Q: What does rev-vdW-DF2 give for m-GaTe?
A: The hole effective mass (harmonic mean over directions) is 0.234 mₑ.
In experiments on it, the hole mass is 1.34 m_e (monoclinic).

Task: estimate the GGA-PBEsol result for W substituting for Ti in TiNi2ZnAl4 (C2/m) (1 in 4).
Answer: lattice constant a 5.515 angstrom, b-axis lattice constant 5.514 angstrom, c-axis lattice parameter 7.538 angstrom, average nearest-neighbor distance at the 12-coordinate dopant site 2.769 angstrom and per-atom volume change ΔV/V0 -0.829 %

Q: What does vdW-DF give for rhombohedral Zr-Ir-In compound Zr2Ir3In2 (R-3m)?
A: The electronic DOS in a window of about ±0.4 eV centered on the Fermi energy is 0.368 states/eV per atom.

Q: What does OFR2 give for tetragonal Hf-Ru-Co compound Hf5Ru4Co (P4/mmm)?
A: The electronic DOS in a window of about ±0.2 eV centered on the Fermi energy is 0.404 states/eV per atom.

Task: estimate the GGA-PBEsol result for the orthorhombic Fe-Pt-Cu compound FePtCu (100) surface (Imm2) (film thickness 6.7 Å).
Answer: electron work function 4.65 eV

Task: estimate the GGA-PBEsol result for Ir2Ni5Pt7Ag2 (I-42m).
Answer: ΔHf 0.06 eV per atom

Task: estimate the GGA-PBEsol result for cubic Mg-Rh-Pd-Ga compound MgRhPdGa (F-43m).
Answer: electronic DOS in a window of about ±0.4 eV centered on the Fermi energy 0.388 states/eV per atom

Task: estimate the SevenNet-l3i5 (machine-learned potential) result for TaW7As8 (Cm).
Answer: volume 16.7 Å³ per atom

Task: estimate the PET-OMAD-S (machine-learned potential) result for tetragonal hafnium telluride HfTe (P4/nmm) (remark: doubtful: it includes the strain energy of another functional's geometry).
Answer: ΔHf -0.79 eV per atom

Task: estimate the HSE result for the (001) surface of Ti6CN2 (P42/mnm) (4.6 Å film).
Answer: electronic DOS in a window of about ±0.2 eV centered on the Fermi energy 0.773 states/eV per atom

Task: estimate the r2SCAN+SOC result for the orthorhombic In5P2AsSb2 (100) surface (Imm2) (film thickness 6.5 Å) (remark: doubtful: it includes the strain energy of another functional's geometry).
Answer: surface formation energy 0.57 J m⁻²

Q: What does HSE give for a neutral vacancy on the P sublattice (VP) (6-fold site) in monoclinic tungsten phosphide WP2 (C2/m) (supercell of 36 atoms)?
A: The electronic DOS in a window of about ±0.4 eV centered on the Fermi energy is 0.334 states/eV per atom.